GGA-PBEsol run on RuSeSn, (010) slab, around 9 Å in thickness, indices relative to the ordered structure's axes, outermost Se exchanged for Te finished: average nearest-neighbor distance = 2.467 Å, thickness between the outermost atoms = 8.737 Å, substituent–host nearest-neighbor distance in the film = 2.558 Å
MACE-MPA-0+D3(BJ) (machine-learned potential) run on tetragonal O4SiZr (I4_1/amd) finished: ΔE_f = -3.3 eV per atom; vs measured: formation enthalpy = -2033.4 kJ/mol (zircon, 298 K)